DFT results

At the HSE06 with spin-orbit coupling level, Ag2Ba2Bi2Na2Pb3Te7 in No. 156 shows a ΔEg (smallest vertical gap minus band gap, HSE06 with SOC) of 0.19 eV and a HSE06 energy gap without minus with spin-orbit interaction of -0.28 eV.

At the DFT-r2SCAN level, the (201) surface plane of Al2GaMnTi4 in No. 47 shows a vacuum work function of 4.4 eV.

According to DFT-r2SCAN, Al2MnRhZn in No. 107 has a ΔEf of -0.5 eV per atom.

According to r2SCAN+DMFT at 600 K, paramagnetic, O5Ru2 in No. 15 (double counting: following, bands: r2scan, kelvin: 600) has a PM-state E_gap (DMFT) of 0.0 eV, a DMFT mass enhancement of 1.28, a Sommerfeld coefficient γ per formula unit from DMFT of 10.3 mJ/(mol K²), a max. long-lived local moment mz (DMFT, PM phase) of 0.30 Bohr magnetons and a maximum root-mean-square z component of the instantaneous local moment in DMFT of 1.68 Bohr magnetons.